Computed values

Within r²SCAN, a (100) slab of Li2 Mn3 O8 Zn1 (P2<sub>1</sub>3) (on: anion) is found to have an adsorption energy of H on an anion of -1.50 eV.
K2 La2 S3 (R-3m) was studied in r2SCAN+rVV10, where its net moment equals 0.00 μB per atom.
Within r2SCAN+U, Fe1 Li3 O6 Zn2 (C2/m) is found to have a bulk modulus of 118 GPa.
A (100) slab of Na3 Nb4 O12 Sr1 (Im-3) was studied in r²SCAN, where its surface energy equals 1.10 J/m².
Br2 Cl2 Cs2 Mg1 (I4/mmm) was studied in r²SCAN, where its bulk modulus equals 19 GPa.
Within r²SCAN, the (20-1) surface of Bi2Si2O7 (C2/m) is found to have a surface energy of 0.71 J/m².
Al1 Ge1 Na1 Se4 (I222) was studied in r2SCAN+rVV10, where its bulk modulus equals 23 GPa.
Within r2SCAN+rVV10, ScGeSe (P4/nmm) is found to have a net moment of 0.00 μB per atom.
A (110) slab of Fe1 La2 Pd6 (Fm-3m) was studied in r²SCAN, where its work function equals 3.59 eV.
Sr5Bi2Te2 (R-3m) was studied in r2SCAN+rVV10, where its bulk modulus equals 30 GPa.
Within r2SCAN+U, a (101) slab of double perovskite Mn<sub>2</sub>FeSbO<sub>6</sub> is found to have a surface energy of 1.12 J/m².
A (211) slab of Cd4 Pt1 (Im-3m) was studied in r²SCAN (remark: on (211), O next to Cd, H to Pt), where its barrier to splitting adsorbed H2O in r2SCAN equals 0.41 eV, its transition-state energy for splitting H2O in r2SCAN equals -0.02 eV and its energy of H2O's fragments side by side in r2SCAN equals -0.76 eV.